DFT results

| Crystal | Symmetry | Case | Theory | Remark | Surface energy [J/m^2] |
|---|---|---|---|---|---|
| lead manganese chloride PbMn₂Cl₆ | P3̄1m, no. 162 | (112̄0)-oriented surface, 9.7 Å thin film | LDA | doubtful: it includes the strain energy of another functional's geometry | 0.34 |
| strontium oxide Sr₅O₄ | I4/m, no. 87 | (001)-oriented surface, 10.4 Å thin film | LDA | doubtful: it includes the strain energy of another functional's geometry | 0.49 |
| rubidium cobalt nickel sulfide Rb₂Co₂NiS₄ | Fmmm, no. 69 | (110)-oriented surface, 7.3 Å thin film | vdW-DF2 | doubtful: it includes the strain energy of another functional's geometry | 0.72 |
| cadmium tin selenide Cd₄SnSe₅ | I4/mmm, no. 139 | (001)-oriented surface, 14.2 Å thin film | r2SCAN | - | 0.36 |